With r²SCAN+rVV10, we obtain for AgYCa₂Se₄ (space group P2/m) a conduction-band density-of-states effective mass of 0.93 m_e, an electron effective density of states (Nc) at room temperature of 2.2e+19 cm⁻³, a CB1–CB2 separation of 1.47 eV, an effective mass of holes of 0.68 m_e, a DOS effective mass m*_DOS (holes) of 1.1 m_e and an effective density of states in the valence band at room temperature of 2.7e+19 cm⁻³.
Calculations on Pb₂BaP₂ (space group R3̄m) with r²SCAN+rVV10 yield a conduction-band density-of-states effective mass of 0.19 m_e, an electron effective density of states (Nc) at room temperature of 2.1e+18 cm⁻³, a CB1–CB2 separation of 1.60 eV, an effective mass of holes of 0.28 m_e, an in-plane mh* of 0.28 m_e and a DOS effective mass m*_DOS (holes) of 0.25 m_e.
Calculations on ZrH₂Te (space group R3m) with r2SCAN meta-GGA yield a conduction-band density-of-states effective mass of 1.3 m_e, an electron effective density of states (Nc) at room temperature of 3.5e+19 cm⁻³, a CB1–CB2 separation of 0.98 eV, an effective mass of holes of 0.30 m_e, a DOS effective mass m*_DOS (holes) of 1.3 m_e and an effective density of states in the valence band at room temperature of 3.8e+19 cm⁻³.
With r2SCAN meta-GGA, we obtain for ScMnRbS₃ (space group Cmcm) a conduction-band density-of-states effective mass of 3.5 m_e, an electron effective density of states (Nc) at room temperature of 1.6e+20 cm⁻³, an energy of the next same-spin conduction band above the lowest conduction band of 0.08 eV, an effective mass of holes of 4.1 m_e, a DOS effective mass m*_DOS (holes) of 8.1 m_e and an effective density of states in the valence band at room temperature of 5.8e+20 cm⁻³.